Computed values

Compound & Symmetry & System & Method & Remark & Lattice heat conductivity [W/(m K)] & Lattice thermal conductivity κ_l in the absence of isotopic disorder [W/(m K)] & Lattice contribution to the thermal conductivity with 100 nm grains [W/(m K)] & Lattice component of thermal diffusivity [mm²/s] & Isochoric volumetric heat capacity [MJ/(m³ K)] & Anharmonic phonon linewidth as a percentage of phonon frequency (weighted by heat capacity) \\
\hline
tetragonal aluminium thiophosphate (AlPS₄) & #112 & at 300 K & r²SCAN+rVV10 & - & 4.6 & 4.7 & 4.0 & 3.3 & 1.41 & 1.9 \\
tetragonal ZnCuLa₂As₂O₂ & #115 & at 600 K & DFT-r2SCAN & metallic, and in good metals electrons carry most of the heat; the lattice part leaves out scattering by electrons, so may be too high & 2.3 & 2.4 & 1.9 & 1.1 & 2.17 & 6.3 \\